Simulation summary

Crystal & Method & Remark & Result \\
\hline
reaction Ti(CH3CH(CH3)O)2* + H* → Ti(CH3CH(CH3)O)* + CH3CH(CH3)OH* on N/Ti-terminated TiN(100) & rev-vdW-DF2 & - & breaking Ti-O bond distance at the TS 3.52 angstrom; r(O···H) of the newly forming bond in the transition structure 0.99 angstrom; absolute value of the transition-state imaginary frequency, frozen slab 84 cm^-1; net QTAIM charge on the adsorbate in the transition state 0.16 e; E_ZPE(TS) − E_ZPE(IS) 0.12 eV \\
reaction Ti(CH3CH(CH3)O)2* → Ti(CH3CH(CH3)O)* + CH3CH(CH3)O* on Al-terminated Al3Ti(110) & rev-vdW-DF2 & the program warned about an electronic state & breaking Ti-O bond distance at the TS 3.01 angstrom; absolute value of the transition-state imaginary frequency, frozen slab 60 cm^-1; net QTAIM charge on the adsorbate in the transition state -0.50 e; E_ZPE(TS) − E_ZPE(IS) -0.02 eV \\